DFT results

HSE06 on r²SCAN geometries (VASP) gives antimony on a gallium site at a coherent twin boundary (CTB) on (111) in cubic GaP [No. 216] (rotation twin boundary, defect charge 0, with respect to the same defect in the bulk) (remark: not checked against measurements) a site energy at 1.2 Å from the fault center toward the anion face (hexagonal stacking) of -0.059 eV and an E_seg (cubic stacking, 2.0 Å from the fault midplane toward the cation face) of -0.195 eV.
HSE predicts that the Sc_Hf–Nb_Hf center in monoclinic HfO₂ [No. 14] (charge +1, spin 1/2, about C1 symmetry, nucleus: O with 2 Hf at 2.04 Å and 1 Sc at 2.13 Å, 2.71 Å from the atom with the most spin) has a p-orbital spin population in the atom's PAW sphere of 0.042 electrons.
r²SCAN+rVV10 predicts that the Mo monomer on Ta(110) with a quarter of the first-layer atoms replaced by Ge (remark: not checked against measurements; the adatom is metastable, as it's lower once it enters or rearranges the surface; it may sink or react before it hops; a lower route may have been missed; probably depends on the cell's size; the clean slab's structure differs between functionals; the added element's arrangement is assumed) has a ΔE_hop, easy direction of 1.571 eV.
r²SCAN-D4/SMD//B3LYP-D4 predicts that the aqueous cleavage of the Si-N bond of SiH(OH)2-NHSiH3 (a cluster model of silicon nitride) by two HF (3 further explicit waters, etchant at 1 mol/L, its parts already together, associative path) (remark: this method missed its lab check; ωB97M-V's Si-N barriers are far below those from measured etch rates) has a ΔG‡ at 25 °C (maximum rise in G from the reactants or any prior minimum) of 42.2 kJ/mol and a log10(k_Eyring/s⁻¹) per bond at 25 °C with 1 mol/L pre-associated etchant of 5.4.
RPBE//rev-vdW-DF2 gives the dissociation SiH₃Cl* → SiH₂Cl* + H* on the mixed Ru/Si-terminated RuSi(110) surface (CsCl structure) precovered with 2.1 tmm per nm² (0.97 nm² cell, tmm: trimethylenemethane) (remark: the clean surface's value is doubtful) a transition-state energy relative to that on the clean surface, both referenced to the gas phase of 0.04 eV.
HSE06 ΔSCF on r²SCAN geometries gives the P_Si–P_Si center in sinoite (Si₂N₂O) (charge -2, atom: N with 1 P at 1.53 Å and 1 Si at 1.65 Å, 1.5 Å from the defect) (remark: such values missed their lab check) a binding-energy shift of the N 1s photoemission peak from its position in the defect-free material of -2.57 eV.
HSE gives the Va_As–Be_Ga center in GaAs (charge -1, spin 1/2, about Cs symmetry, nucleus: Ga with 4 As at 2.45 to 2.46 Å, 4.13 Å from the atom with the most spin, mean of 2 alike) (remark: this charge is never the stable one) a Voronoi spin population of the atom of 0.028 electrons, a s-projected spin magnetization within the atom's PAW sphere of 0.010 electrons, a p-orbital spin population in the atom's PAW sphere of 0.012 electrons and a d contribution to the site's PAW-sphere spin magnetisation of 0.003 electrons.
rev-vdW-DF2 predicts that an interstitial H atom just below the stepped (211) surface of rhodium (most stable subsurface site at depths of 2.15 to 4.3 Å, 1.4 H per nm²) has a signed vertical distance of H above the clean slab's top atoms of -3.77 angstrom, a nearest-neighbor H–Rh distance of 1.93 angstrom and a Bader effective charge of H of -0.06 e.
ωB97M-V//ωB97X-D3(BJ) gives the gas-phase oxidative addition Ir(EtCp)(CO) + CH4 → IrH(EtCp)(CH3)(CO) an Eckart tunnelling factor for the highest-energy transition state of the triplet pathway at 100 °C of 1.8, an Eckart tunnelling factor for the highest-energy transition state of the triplet pathway at 200 °C of 1.4, an Eckart tunnelling factor for the highest-energy transition state of the triplet pathway at 300 °C of 1.3 and an Eckart tunnelling factor for the highest-energy transition state of the triplet pathway at 400 °C of 1.2.
HSE06-D3//r²SCAN+rVV10 predicts that SiH3(NMe2) adsorbed on bare diamond(100), with symmetric dimers (2×1) (coverage 0.99 per nm², reacted: split into SiH2 (on C), H (on C) and C2H6N (on C), 1 Si-H and 1 Si-N bonds opened) (remark: the same calculation in r2SCAN+rVV10 missed its lab check; other products may be lower) has an adsorption energy of the reacted state relative to the gas-phase molecule (negative if exothermic) of -5.24 eV.
GGA-PBEsol predicts that the polar Pca2₁ phase of Hf₀.₅Zr₀.₅O₂ with 12.5 cat.% Gd and F on 6.25% of anion sites (no applied stress, Hf₁₄Zr₁₄Gd₄O₆₀F₄ quasirandom supercell (one configuration), homogeneous reversal via polar-spacer layer interchange) (remark: the same calculation in r2SCAN+rVV10 missed its lab check; real films switch at far lower fields) has a forward intrinsic coercive field (maximum-slope estimate from the switching path) of 13.8 MV/cm and an intrinsic coercive field for backward switching, from the steepest slope of the energy path of 6.5 MV/cm.
r²SCAN+rVV10 gives CHF3 adsorbed on bare Pt(111) (coverage 0.94 per nm², intact) an adsorption-induced deformation energy of the surface of 0.00 eV, an adsorbate contribution to the deformation energy of 0.00 eV, an adsorbate-slab interaction energy, excluding deformation energies of -0.30 eV, a nonlocal vdW term of the adsorption energy of -0.20 eV, a ZPE change on adsorption of 0.00 eV and a harmonic wavenumber of the highest-frequency adsorbate mode of 3031 1/cm.
r²SCAN+rVV10 predicts that the band of the O-H stretch of weakly hydrogen-bonded OH bonded to Si (one mode per cell) at the reacting site before the step O-H* + O-Ru(C5H5)* → (O)2Ru* + CpH (earlier: RuCp2 binds at O-H and loses Cp as CpH) on a-SiO₂ surface at a coverage of 4.1 OH/nm² (cell covering 1.5 square nanometres) (remark: not checked against measurements; one small patch, and a learned potential made the glass) has an out-of-plane IR intensity per cell of 0.2 km/mol.
PBEsol ΔSCF on r²SCAN+rVV10 geometries gives an O atom (bonded to C and Si, and to Cu of the surface) of intact adsorbed Si(OEt)4 on clean (111) surface of copper (surface coverage 0.67 nm⁻²) (remark: its lab check passed, but had no case like this) an O 1s BE (vs. EF, one-point calibration to experiment) of 532.66 eV.
PBEsol on HSE06 geometries predicts that Sc_Sn in rutile SnO₂ (charge +1, spin 1, about C2v symmetry, nucleus: Sn with 6 O at 2.06 to 2.08 Å, 3.61 Å from the atom with the most spin, mean of 4 alike) (remark: not a gapped ground state in this method) has a Voronoi spin population of the atom of -0.001 electrons.
rev-vdW-DF2 gives the transition state of nitrogen in-diffusion at the Co–Si-terminated CoSi(100) surface (the least strongly bound of 5.1 N/nm² adsorbed atoms (4 per cell), the others staying on the surface, on the path between its preferred site in the top 2.15 Å and its preferred site 2.15 to 4.3 Å below the surface) (remark: the saddle leads to a state with another adatom moved) a signed vertical distance of N above the clean slab's top atoms of -2.13 angstrom, a nearest-neighbor N–Si distance of 1.72 angstrom, a nearest-neighbor N–Co distance of 1.94 angstrom, a distance from N to its nearest N neighbor in the adlayer of 4.56 angstrom and a Bader effective charge of N of -1.82 e.
r²SCAN gives the Va_Zn–Ag_Zn center in zinc-blende ZnS (charge state -1) a Zn Bader charge averaged over 2 atoms located 4.2 Å from the center of the defect of 0.93 e, a Zn Bader charge averaged over 4 atoms located 4.9 Å from the center of the defect of 0.93 e, a Zn Bader charge averaged over 2 atoms located 5.0 Å from the center of the defect of 0.94 e and a Q_Zn (Bader, single atom at r = 6.0 Å from the defect centre) of 0.91 e.
ωB97M-V/SMD//B3LYP-D4 gives the splitting of the silicon–chlorine bond of SiH(SiH₃)₂–Cl (a cluster mimicking silicon etched with a halogen) by HF₂⁻ in water (explicit solvation by 3 further H2O, 1 mol dm⁻³ etchant, by an associative mechanism) (remark: this method missed its lab check; rough, as its top isn't a saddle) a ΔE‡_elec(gas) contribution to ΔG‡ (25 °C) of -65.5 kJ/mol, a contribution of implicit solvation to the free energy of activation at 25 °C of 39.6 kJ/mol, a ΔZPVE term in ΔG‡ (25 °C) of 4.0 kJ/mol, a ΔH_therm contribution to ΔG‡(25 °C) of 2.7 kJ/mol and an activation entropy term −TΔS‡ at 25 °C of 46.8 kJ/mol.
r²SCAN+rVV10 gives a surface O atom (bonded to 3 Ru, and to Si of the adsorbate; 0.1 Å above the adsorbate-free surface's top heavy atom) beside intact adsorbed SiI4 on 0.25 ML O(hcp)/Ru(0001)-(2×2) (surface coverage 0.99 nm⁻²) (remark: at best metastable, as a reacted form is lower) a r(O-Ru) of 2.12 angstrom and an interatomic distance of the O-Si bond (substrate to adsorbate) of 1.68 angstrom.
LAK on r²SCAN geometries predicts that InAs (F-43m) with Ca on 1.56% of the In sites (2.8×10²⁰ cm⁻³) (periodic array of neutral dopants, at the undoped r2SCAN+rVV10 lattice, no spin-orbit coupling) (remark: not checked against measurements) has an impurity scattering potential for holes (rms matrix element times cell volume) at q = 0.45 Å⁻¹ and 0.17 eV from the valence band edge of 28 eV Å³.
HSE06 ΔSCF on r²SCAN geometries gives the Gaᵢ–Cd_Ga center in GaN (charge +2, atom: N with 3 Ga at 1.88 to 1.96 Å and 1 Cd at 2.05 Å, 2.1 Å from the defect) (remark: such values missed their lab check) a binding-energy shift of the N 1s photoemission peak from its position in the defect-free material of 0.13 eV.
HSE06 on r²SCAN+rVV10 geometries gives Hf₀.₅Zr₀.₅O₂ (polar orthorhombic Pca2₁) doped with Ag on 6.25% of the cation sublattice and charge-balanced by vacancies on 4.69% of O sites (fully relaxed, one Hf₁₅Zr₁₅Ag₂O₆₁ SQS, lowest unconstrained polarization switching pathway found for 32 f.u.) (remark: not checked against measurements; its saddle is one of uniform reversal) a ferroelectric switching energy barrier of 11.0 meV per formula unit.
r²SCAN with semicore states predicts that an O atom (bonded to 2 In and 1 Ga at 1.87 to 2.23 Å) in a-InGaZnO (In:Ga:Zn = 1:3:2) (defect-free, melt-quenched sample 8) (remark: such values missed their lab check; a learned potential made the glass) has a ¹⁷O QCC (C_Q) of 5.73 MHz.
PBE0-D3(BJ) on r²SCAN+rVV10 geometries predicts that the reaction In-O + NH3 → In-NH2 + H-O of one molecule with one In-O bond in non-crystalline In₂O₃ (at one 2.21 Å bond chosen for a low-lying TS, where the attacked In has 5 O neighbors and the leaving O has 4 In, at 86°, 94° and 146° to the bond) (remark: barely checked against measurements; a learned potential made the glass; other bonds change too; probably about 0.2 eV too low, to judge by coupled cluster on molecules; the search is unsure in glasses with a metal) has an energy barrier relative to the most stable pre-reaction complex at the bond of 0.28 eV.
B3LYP-D4/C-PCM with no outer waters gives the water-solvated [NbOBr(OH)₂(H₂O)₂] complex (distorted coordination octahedron, total spin 0) an O–H bond length for the most positively charged H of 0.972 angstrom, a zero-point energy of 204.9 kJ/mol and a number of atoms coordinated to Nb of 6.
GGA-PBEsol gives the band of the P-Si stretch of Si bonded to three C and P (one mode per cell) at the reacting site after the step SiMe3(NMe2) → SiMe3* + NMe2* on InP(110) (bare) (cell covering 1.5 square nanometres) (remark: not checked against measurements; the product may have lower forms; rough, from few k-points) an in-plane IR intensity per cell (x + y) of 28 km/mol.
HISS gives Nb_Zr in monoclinic ZrO₂ (net spin moment: 0 μB for charge +1, 1 μB for charge 0) a mass-weighted structural difference ΔQ = (Σ mi ΔR_i²)^½ between charge states +1 and 0 of 1.25 amu^½ Å and a largest shift in atomic position between the relaxed +1 and 0 charge states of 0.12 angstrom.
ωB97X-D3(BJ) gives the gas-phase protonolysis TS for Si(CH₃)₄ + CH₃SH → Si(CH₃)₃(SCH₃) + CH₄ (on the singlet surface) a forming H–C bond length of 1.28 angstrom and a H–C Mayer bond order (forming bond) of 0.48.
r²SCAN with HSE06 band edges predicts that Ta on Sc's site in cubic Sc2O3 [Ia-3] (on the 24d site with 6 O neighbours at a mean 2.12 Å) (remark: a charge may not be stable; such peaks were too low in GaN) has an emission peak energy for radiative hole capture in charge state +1 of 3.67 eV.
B3LYP-D4/C-PCM gives the first transition state in the aqueous cleavage of the Si-H bond of Si(OH)3-H by acid hydrolysis with H3O⁺ (3 further explicit waters, etchant at 1 mol/L, associative path; at this point: Si-O forms and H transfer) a Si–H distance to the leaving group of 1.461 angstrom, a magnitude of the imaginary frequency ν‡ of 413 1/cm, a forming Si–O bond distance of 2.696 angstrom and an angle of the bond being formed to the leaving-group bond of 73 degrees.
rev-vdW-DF2 gives the reaction AlH2* → AlH* + H* on Al/Ru-terminated RuAl(110) a breaking Al-H bond distance at the TS of 2.51 angstrom, a magnitude of the TS imaginary frequency with the slab atoms held fixed of 389 1/cm, a total net Bader charge of the adsorbed species in the TS geometry of 0.83 e and a ZPE difference between transition state and initial state of -0.05 eV.
r²SCAN+rVV10 predicts that MeOH adsorbed on fluorinated hexagonal La2O3(0001), with 15.0 F per nm² (molecular adsorbate, areal density 0.83 nm⁻²) (remark: not checked against measurements; one of several forms of this termination; the surface is metastable, as it has a lower form; a bond of the surface opens) has an Ead (negative values indicate attraction to the surface) of -0.90 eV.